| compound | symmetry | case | functional | remark | result |
|---|---|---|---|---|---|
| monoclinic HfO2(001) on amorphous SiO2 | - | O atom (bonded to 1 H at 0.96 Å, 1 Si at 1.69 Å and 1 Hf at 2.40 Å; bonded to the added H; 1.0 Å into the amorphous SiO2 from the interface) at an O vacancy with added 2 H (charge +4; 0.5 Å into the amorphous SiO2 from the interface) in a stack | r2SCAN ΔSCF on HSE06 geometries | atoms' shifts narrowly missed their lab check; one small model of the interface; atoms move off their sites; the passivant doesn't stay bonded at the defect; includes this model's interface dipole | O 1s XPS peak shift on the binding-energy scale, measured from the mean position inside the defect-free monoclinic-phase HfO₂ 4.56 eV |
| reaction Ru(Me-amd)2(CO)2* → Ru(CH3NC(CH3)NCH2)(Me-amd)(CO)2* + H* on Ru(0001) precovered with 3.8 NH per nm² | - | 1.59 nm² cell, Me-amd: N,N'-dimethylacetamidinate | RPBE//rev-vdW-DF2 | the reactant is unbound in this method, so this means little | transition-state energy relative to the adsorbed reactant 0.56 eV |
| amorphous indium gallium oxide with an atomic In:Ga ratio of 1:2 | - | O atom (bonded to 1 In and 2 Ga; 3.29 Å from the defect) at interstitial H (charge -1; as a hydroxyl; nearest metals Ga at 2.4 Å, Ga at 2.4 Å, Ga at 2.5 Å, Ga at 2.7 Å and In at 2.9 Å) | r2SCAN | such values missed their lab check; a learned potential made the glass; metals trap two of the electrons, and in HSE06 such forms are almost never as stable as charge +1; includes a lasting rearrangement of the glass | ¹⁷O C_Q 4.58 MHz; asymmetry parameter of the nuclear quadrupole interaction 0.17 |
| amorphous Ga-Zn oxide (Ga:Zn = 2:1) | - | Ga atom (bonded to 4 O; 3.93 Å from the defect) at an O vacancy holding two H (charge +2; as one H on metal and a hydroxyl; the missing O was bonded to 2 Ga and 2 Zn; nearest metals Ga at 1.9 Å, Zn at 1.9 Å, Ga at 2.4 Å, Zn at 2.5 Å and Zn at 3.3 Å) | LAK on r2SCAN geometries | such values missed their lab check; a learned potential made the glass; the sign means little, as η is near 1 | ⁷¹Ga QCC (C_Q) -13.9 MHz |
| clean Si(001)-2×1 | - | band of the bend of SiH bonded to C and two Si (mixed with the antisymmetric Si-C stretch of C bonded to four Si; skeletal bend at C bonded to four Si; the lower in wavenumber of 2 such; one mode per cell) at the reacting site after the step SiH2Cl2(g) → SiHCl2* + H* (at the two atoms of one dimer (bare Si and bare C)), 2.4 nm² cell | PBEsol | the product may have lower forms; less sure, as it couples to atoms that were held | band position (harmonic approximation) 569 1/cm |
| dissociation of adsorbed SiH₃N(CH₃)₂ into adsorbed N(CH₃)₂ and SiH₃ on Si-terminated NbSi₂(101̄2) with 5.2 preadsorbed I atoms per nm² | - | 1.53 nm² cell | r2SCAN+rVV10//rev-vdW-DF2 | the same calculation in rev-vdW-DF2 missed its lab check on clean surfaces' barriers; the layer rearranges into a higher form than its reference, and a lower one may exist; it binds differently on the clean surface; further bonds break past the saddle | ΔE_TS relative to the clean surface (gas-phase reference for both) 2.28 eV |
| HfZrO4 | Pc | Al on Zr's site next to F on O's site, polar orthorhombic phase, Hf and Zr in alternate (001) planes, charge -1, spin 1/2, on the O site with 1 Hf and 2 Zr at a mean 2.11 Å, about C1 symmetry, nucleus: Hf with 7 O at 2.06 to 2.28 Å, 3.57 Å from the atom with the most spin | r2SCAN on HSE06 geometries | hardly checked against measurements for such a metal; the isotropic part lacks core polarization | isotropic component of the ¹⁷⁷Hf hyperfine tensor 6.99 MHz; dipolar ¹⁷⁷Hf hyperfine coupling constant T (A∥ = a_iso + 2T) 0.38 MHz |
| amorphous 1:3:6 indium-gallium-zinc oxide | - | Zn atom (neighbours O at 1.88, 1.93 and 1.98 Å; nearest metal Ga at 2.66 Å; 4.66 Å from the defect) with the most spin in its sphere at an O vacancy holding one H (charge 0; as H on metal; the missing O was bonded to 2 Ga and 1 Zn; nearest metals Ga at 1.7 Å, Zn at 2.0 Å, Ga at 2.3 Å, Zn at 3.2 Å and Ga at 3.3 Å) | HSE06 on r2SCAN geometries | not checked against measurements; a learned potential made the glass; the isotropic part lacks core polarization; this form is never the stable one in HSE06 | ⁶⁷Zn isotropic hyperfine parameter A_iso 314 MHz; ⁶⁷Zn hyperfine principal value (smallest in magnitude) 300 MHz; principal ⁶⁷Zn HFCC (middle in magnitude) 301 MHz; largest-magnitude ⁶⁷Zn A-tensor principal component 341 MHz |
| amorphous Si3N4 with 4.3 F and 4.3 NH per nm² | - | etch step (*N)3SiF + H(g) → (*N)2SiHF + *N• (H• breaking the Si-N back bond, from the Si side), at a site with one Si that starts bonded to F at 1.58, N at 1.73, N at 1.77 and N at 1.80 Å, whose 1.80 Å bond breaks, 1.16 nm² cell | r2SCAN+rVV10 | its edge-sharing tetrahedra may be unusually reactive; one patch of a glass that a learned potential made; one site of one small amorphous model; the surface is metastable, as it has a lower form | zero-point vibrational energy (ZPVE) contribution to the reaction energy from isolated reactants to product 0.21 eV |
| amorphous 5:1:3 indium-gallium-zinc oxide | - | Zn atom (bonded to 5 O; 3.90 Å from the defect) at an O vacancy (charge +2; the missing O was bonded to 2 In and 2 Zn; nearest metals Zn at 1.8 Å, Zn at 2.0 Å, In at 2.4 Å, In at 2.4 Å and Ga at 3.1 Å) | r2SCAN | such values missed their lab check; a learned potential made the glass; includes a lasting rearrangement of the glass | ⁶⁷Zn quadrupolar coupling constant C_Q 18.1 MHz; asymmetry parameter of the nuclear quadrupole interaction 0.46 |
| Si2N2O | Cmc21 | Al on Si's site next to F on O's site, charge 0, atom: F with 1 Si at 1.70 Å and 1 Al at 1.83 Å, part of the defect | r2SCAN | - | net Bader charge on F in the ground state -0.91 e |
| an extra Ru atom in amorphous Hf2Si2O5N2 | - | charge 0, mean over cells | r2SCAN | a learned potential made the glass | q_Bader(Ru) at the migration saddle 0.19 e; elastic strain energy of the glass network at the migration transition state 1.81 eV |
| Pd monomer at a close-packed step on Ir(100) | - | - | RPBE | the same calculation in r2SCAN+rVV10 missed its lab check on barriers | upper-terrace diffusion barrier (hopping) 0.753 eV; barrier to adatom hopping along the ascending step edge, on the lower terrace side 0.501 eV; step-down diffusion barrier via the hopping mechanism, relative to the upper-edge site 0.912 eV; Schwoebel barrier for hopping over the step edge (descent saddle less terrace saddle) 0.110 eV |
| a 4-atom Sb cluster on bare InP(110) | - | lowest form found, unreacted with the surface | HSE06+D3(BJ)//r2SCAN+rVV10 | the same calculation in r2SCAN+rVV10 missed its lab check | energy gain per atom on clustering of isolated adatoms (positive if clustering is favourable) 0.87 eV; per-atom atomization energy of the supported cluster, to free atoms and the bare surface 3.02 eV; energy to split into supported clusters of 2 and 2 atoms 1.95 eV |
| amorphous SiO₂ with a free OH density of 1.4 nm⁻² | - | etch step (*O)2SiF2 + HF(g) + NH3(g) → (*O)SiF3 + *OH + NH3(g) (HF breaking the Si-O back bond, with NH3 as the proton's relay; once the site has reacted with 1 HF), at the Si that starts bonded to F at 1.58, F at 1.58, O at 1.59 and O at 1.60 Å, whose 1.60 Å bond breaks, 1.45 nm² cell | RPBE//r2SCAN+rVV10 | r2SCAN+rVV10 missed its lab check on barriers; a better way to the gas may need less; a higher saddle may lie on the way; no saddle was found; one patch of a glass that a learned potential made; one site of one small amorphous model; the surface is metastable, as it has a lower form | reaction barrier relative to the initial structure of the pathway 0.29 eV |
| single Sn atom on freestanding 1H-MoTe₂ monolayer with one Te vacancy in the top Te layer | - | - | rev-vdW-DF2 on r2SCAN+rVV10 geometries | the same calculation in r2SCAN+rVV10 missed its lab check | E_b at the lowest-energy site, relative to the free atom (positive = bound) 3.70 eV; transition-state energy for penetration relative to the free atom 0.59 eV; ΔE_min (ref. adatom on pristine sheet) -2.52 eV; energy at the top of the pass-through path measured from the adatom state on the pristine monolayer 1.77 eV |
| uncovered Ag(111) surface | - | reaction H2O → OH* + H* (dissociative adsorption), 1.15 nm² cell | transition-state theory on r2SCAN+rVV10 | this method missed its lab check on barriers | log10 of the rate coefficient in s⁻¹ for crossing the barrier out of the adsorbed state at 300 °C -1.0; log10 of the rate coefficient in s⁻¹ for crossing the barrier out of the adsorbed state at 400 °C 0.9 |
| romarchite (SnO) | - | In-for-Sn substitution complexed with a vacant O site (In_{Sn}–Va_{O}), charge -1, atom: In with 3 O at 2.35 to 2.38 Å, part of the defect | PBEsol ΔSCF on r2SCAN geometries | such values missed their lab check, which had only other elements | In 3d core-level shift with respect to In_Sn in the -1 charge state -0.02 eV |
| a 5-atom Pd cluster on bare TaC(100) | - | lowest form found, unreacted with the surface | PBEsol | the same calculation in r2SCAN+rVV10 missed its lab check | energy gain per atom on clustering of isolated adatoms (positive if clustering is favourable) 0.52 eV; single-atom removal energy, referenced to an isolated adatom on the surface 0.53 eV; per-atom energy with the bulk metal as zero 0.21 eV; per-atom atomization energy of the supported cluster, to free atoms and the bare surface 4.23 eV; energy to split into supported clusters of 3 and 2 atoms 0.77 eV |
| hydroxylated (001) face of monoclinic-phase HfO₂ bearing 7.6 bridging OH groups per square nanometer | - | C atom (in C4HF6; bonded to 2 C and F) of reacted hexafluorobutadiene (turned into C4HF6 (with H from the slab, on Hf and O)), coverage 0.95 per nm² | r2SCAN ΔSCF on r2SCAN+rVV10 geometries | not checked against measurements; other products may be lower | ΔE_B(C 1s) relative to C(2 C, F) in gaseous C₄F₆ -0.98 eV; initial-state part of the C 1s shift (relative to C bonded to 2 C and F in gaseous C4F6) 0.01 eV; final-state (screening) part of the C 1s shift (relative to C bonded to 2 C and F in gaseous C4F6) -0.99 eV |
| w-AlN | - | Ru-for-Al substitution (Ru_{Al}), charge +2, spin 1/2, about Cs symmetry, nucleus: Al with 4 N at 1.86 to 1.96 Å, 3.05 Å from the atom with the most spin, mean of 2 alike | HSE06 | - | e²qQ/h of ²⁷Al 9.31 MHz; nuclear quadrupole coupling asymmetry η 0.38; ∫(ρ↑ − ρ↓) dV over the atom's Voronoi cell 0.002 electrons; atomic p spin population ρ_p (PAW sphere) 0.002 electrons |
| reaction Co(acac)2* → Co(CH3C(O)CHC(CH2)O)(acac)* + H* on Si-terminated CoSi2(111) precovered with 4.7 I per nm² | - | 1.49 nm² cell, acac: acetylacetonate | optB88-vdW//rev-vdW-DF2 | the same calculation in rev-vdW-DF2 missed its lab check on clean surfaces' barriers; the layer rearranges into a higher form than its reference, and a lower one may exist | transition-state energy relative to the adsorbed reactant 0.76 eV; E_a,app (from the gas-phase reactant) -0.42 eV |
| the reaction HCOOH* → CHOH* + O* on Mo(321) precovered with 10.8 F per nm² | - | 1.11 nm² cell | r2SCAN+rVV10//rev-vdW-DF2 | the same calculation in rev-vdW-DF2 missed its lab check on clean surfaces' barriers; any barrier to entering the layer is left out | E_a,app (from the gas-phase reactant) -0.51 eV |
| 4H-SiC | - | F-for-C substitution complexed with a Ti-for-Si substitution (F_{C}–Ti_{Si}), 4H polytype, charge +3, on the C site with 4 Si at 1.88 to 1.90 Å and the Si site with 4 C at 1.88 to 1.89 Å, atom: C with 3 Si at 1.88 to 1.89 Å and 1 Ti at 1.96 Å, 2.0 Å from the defect | PBEsol ΔSCF on r2SCAN geometries | such values missed their lab check | C 1s BE shift referenced to the same crystallographic site in the pristine host 0.82 eV; C 1s XPS chemical shift vs. the mean of all carbon sites in the defect-free crystal 0.80 eV |
| wurtzite GaN | P63mc | Al on Ga's site next to Sn on Ga's site, charge +1 | r2SCAN | - | net atomic charge from Bader analysis for one N atom 1.1 Å from the center of the defect -1.77 e; net atomic charge from Bader analysis for one N atom 2.4 Å from the center of the defect -1.81 e; net atomic charge from Bader analysis for one N atom 2.5 Å from the center of the defect -1.80 e; mean QTAIM charge q(N) of 2 atoms 2.6 Å from the centre of the defect -1.60 e; mean QTAIM charge q(Ga) of 3 atoms 2.8 Å from the centre of the defect 1.62 e; net atomic charge from Bader analysis for one N atom 3.3 Å from the center of the defect -1.81 e |
| amorphous In-Zn oxide (In:Zn = 1:3) | - | O atom (bonded to 1 In and 3 Zn; 3.15 Å from the defect) at interstitial H (charge +1; as a hydroxyl; nearest metals Zn at 2.4 Å, Zn at 2.5 Å, In at 2.6 Å, In at 2.7 Å and In at 2.7 Å) | HSE06 on r2SCAN geometries | such values missed their lab check; a learned potential made the glass | ¹⁷O C_Q 2.80 MHz |
| gaseous Si(SiH3)F | - | name: fluoro(silyl)silicon | binary-encounter-Bethe (BEB) theory on G0W0 levels//ωB97X-D3(BJ) | not checked against measurements | electron-impact TICS at 70 eV 9.18 Å²; electron-impact TICS at 100 eV 8.69 Å²; electron-impact TICS at 200 eV 6.68 Å²; electron-impact TICS at 500 eV 3.85 Å²; electron-impact TICS at 1000 eV 2.32 Å² |
| amorphous indium zinc oxide with an atomic In:Zn ratio of 5:1 | - | In atom (neighbours O at 2.12, 2.15, 2.19, 2.20, 2.22 and 2.26 Å; nearest metal Zn at 2.89 Å), defect-free, quenched sample 7 | LAK ΔSCF on r2SCAN geometries | not checked against measurements; a learned potential made the glass | ΔBE(In 3d) relative to the In mean in the defect-free film -0.31 eV |
| Mo((CH3)3CN)2(N(CH3)2)2 adsorbed on Si-terminated tetragonal MoSi2(112) precovered with 2.4 N(CH3)2 per nm² | - | 1.65 nm² cell | r2SCAN+rVV10//rev-vdW-DF2 | the same calculation in rev-vdW-DF2 missed its lab check on clean surfaces | energy of adsorption (negative = exothermic) -2.68 eV |
| amorphous 3:1:1 indium-gallium-zinc oxide | - | Ga atom (bonded to 6 O; to 5 O without the defect; 2.40 Å from the defect) at interstitial H (charge +1; as a hydroxyl; nearest metals Ga at 2.4 Å, Zn at 2.4 Å, Zn at 2.7 Å, In at 3.0 Å and In at 3.2 Å) | r2SCAN | such values missed their lab check; a learned potential made the glass | ⁷¹Ga QCC (C_Q) -7.6 MHz; asymmetry parameter of the nuclear quadrupole interaction 0.82 |
| rock salt Al0.75Sc0.25N with Ca on 2.08% of the cation sites and Si on 2.08% of the cation sites | - | stress-free, one quasi-random Al34Sc12SiCaN48 cell | LDA | the same calculation in HSE06 missed its lab check | calculated E_g (counting any defect levels) 1.38 eV |
| amorphous indium zinc oxide with an atomic In:Zn ratio of 1:1 | - | O atom (bonded to 2 In and 2 Zn; 2.43 Å from the defect) at an O vacancy (charge +2; the missing O was bonded to 2 In and 2 Zn; nearest metals In at 2.1 Å, In at 2.2 Å, Zn at 2.4 Å, Zn at 2.7 Å and Zn at 3.3 Å) | r2SCAN | not checked against measurements; a learned potential made the glass; without the cell's charged background, about 0.2 eV higher per unit of positive charge; with the core hole its sign may differ | initial-state O 1s core-level shift (CLS) from the mean O binding energy in the defect-free film 0.40 eV; initial-state contribution to the O 1s binding energy shift, referenced to the same atom with no defect present 0.42 eV |